* La2MgPdO6 (P21/c), holes: HSE06 + spin-orbit coupling Seebeck coefficient at 600 K and a carrier concentration of 1e+18 cm⁻³ 784 uV/K, Seebeck coefficient at 600 K and a carrier concentration of 1e+19 cm⁻³ 586 uV/K, Seebeck coefficient at 600 K and a carrier concentration of 1e+20 cm⁻³ 388 uV/K, Seebeck coefficient at 600 K and a carrier concentration of 1e+21 cm⁻³ 194 uV/K
* KHC<sub>3</sub>O<sub>2</sub> (P2<sub>1</sub>/c), electrons: HSE06 + spin-orbit coupling (remark: The electrons are so heavy that they may hop rather than move in bands, which the calculation assumes) Seebeck coefficient at 600 K and a carrier concentration of 1e+18 cm⁻³ -776 uV/K, Seebeck coefficient at 600 K and a carrier concentration of 1e+19 cm⁻³ -578 uV/K, Seebeck coefficient at 600 K and a carrier concentration of 1e+20 cm⁻³ -378 uV/K, Seebeck coefficient at 600 K and a carrier concentration of 1e+21 cm⁻³ -175 uV/K
* gamma-Ge<sub>3</sub>N<sub>4</sub>, electrons: r²SCAN + spin-orbit coupling Seebeck coefficient at 600 K and a carrier concentration of 1e+18 cm⁻³ -571 uV/K, Seebeck coefficient at 600 K and a carrier concentration of 1e+19 cm⁻³ -374 uV/K, Seebeck coefficient at 600 K and a carrier concentration of 1e+20 cm⁻³ -190 uV/K, Seebeck coefficient at 600 K and a carrier concentration of 1e+21 cm⁻³ -57 uV/K
* NbAs (I41md), electrons: HSE06 + spin-orbit coupling Seebeck coefficient at 600 K and a carrier concentration of 1e+18 cm⁻³ -1 uV/K, Seebeck coefficient at 600 K and a carrier concentration of 1e+19 cm⁻³ -7 uV/K, Seebeck coefficient at 600 K and a carrier concentration of 1e+20 cm⁻³ -58 uV/K, Seebeck coefficient at 600 K and a carrier concentration of 1e+21 cm⁻³ -87 uV/K
* YScO<sub>3</sub> (Imma), holes: r²SCAN + spin-orbit coupling Seebeck coefficient at 600 K and a carrier concentration of 1e+18 cm⁻³ 635 uV/K, Seebeck coefficient at 600 K and a carrier concentration of 1e+19 cm⁻³ 437 uV/K, Seebeck coefficient at 600 K and a carrier concentration of 1e+20 cm⁻³ 246 uV/K, Seebeck coefficient at 600 K and a carrier concentration of 1e+21 cm⁻³ 102 uV/K
* Zn<sub>4</sub>Se<sub>3</sub>S (P-43m), electrons: r²SCAN + spin-orbit coupling Seebeck coefficient at 600 K and a carrier concentration of 1e+18 cm⁻³ -339 uV/K, Seebeck coefficient at 600 K and a carrier concentration of 1e+19 cm⁻³ -158 uV/K, Seebeck coefficient at 600 K and a carrier concentration of 1e+20 cm⁻³ -48 uV/K
* BiAs<sub>3</sub>S<sub>6</sub> (P2<sub>1</sub>/m), electrons: r²SCAN + spin-orbit coupling (remark: The undoped crystal's own electrons and holes change the coefficient by 10 μV/K or more up to 10¹⁸ per cm³ at 900 K, and the second set's often at heavier doping and lower temperature too. Those values hang on the gap, and on giving electrons and holes the same relaxation time. r2SCAN usually makes a gap too narrow. HSE06 gives these bands a gap of 1.26 eV) Seebeck coefficient at 600 K and a carrier concentration of 1e+18 cm⁻³ -568 uV/K, Seebeck coefficient at 600 K and a carrier concentration of 1e+19 cm⁻³ -371 uV/K, Seebeck coefficient at 600 K and a carrier concentration of 1e+20 cm⁻³ -178 uV/K, Seebeck coefficient at 600 K and a carrier concentration of 1e+21 cm⁻³ -57 uV/K
* La<sub>2</sub>Ti<sub>2</sub>O<sub>7</sub> (C2/m), holes: r²SCAN + spin-orbit coupling Seebeck coefficient at 600 K and a carrier concentration of 1e+18 cm⁻³ 794 uV/K, Seebeck coefficient at 600 K and a carrier concentration of 1e+19 cm⁻³ 596 uV/K, Seebeck coefficient at 600 K and a carrier concentration of 1e+20 cm⁻³ 398 uV/K, Seebeck coefficient at 600 K and a carrier concentration of 1e+21 cm⁻³ 206 uV/K